DFT results

Mg<sub>3</sub>CoO<sub>4</sub> (space group Cmmm) / r2SCAN+U / avg. Bader vol. (Mg): 4.5 Å3 / avg. Bader vol. (Co): 8.9 Å3 / avg. Bader vol. (O): 13.2 Å3
LaCuBN (space group P4/nmm) / DFT (r2SCAN) / electronic DOS at the Fermi energy: 0.42 per eV per atom
Ba<sub>2</sub>HfZrN<sub>4</sub> (space group P4mm) / hybrid DFT (HSE06) / calculated band-gap energy: 2.18 eV
Mg3Pd4Zn4 (space group I4/mmm) / DFT (r2SCAN) / real part of the dielectric function at 633 nm: -13 / optical dielectric constant (imaginary part, 633 nm): 6.6
PtScF6 (space group P-1) / hybrid DFT (HSE06) / calculated direct gap E<sub>g</sub>^dir: 3.22 eV
Ta4MoIr5 (space group P4/mmm) / DFT (r2SCAN) / imaginary dielectric function ε<sub>2</sub> (interband only) at 0.5 eV: 34 / imaginary dielectric function ε<sub>2</sub> (interband only) at 0.75 eV: 23 / imaginary dielectric function ε<sub>2</sub> (interband only) at 1 eV: 14 / imaginary dielectric function ε<sub>2</sub> (interband only) at 1.25 eV: 9.7 / imaginary dielectric function ε<sub>2</sub> (interband only) at 1.5 eV: 10 / imaginary dielectric function ε<sub>2</sub> (interband only) at 2 eV: 19
Ca<sub>6</sub>ON<sub>2</sub>F<sub>3</sub> (space group C2/m) / DFT (r2SCAN) / rigidity modulus: 23.8 GPa / Young's modulus E: 64.2 GPa / negative ratio of transverse to axial strain: 0.35 / crystallographic density D<sub>x</sub>: 3.01 g/cm^3 / modulus of hydrostatic compression: 68.2 GPa / universal elastic anisotropy (A<sub>U</sub>): 24
HfAu<sub>2</sub>Zn (space group P4/mmm) / DFT (r2SCAN) / site-projected magnetic moment of Hf: 0.37 Bohr magnetons